Q: What does RPBE give for a Si dangling bond back-bonded to three Si atoms near the SiO2/Si(001) interface (model 3) (0.8 Å into the Si from interface 2, total charge 0, reaction: Si• + HF → Si-F + H) (remark: one path at one site in one model; the released atom ends up bonded, not free; the products have a lower arrangement; not checked against measurements)?
A: The relative energy of the final state (zero: separated neutral dangling bond and HF gas molecule) is 0.13 eV.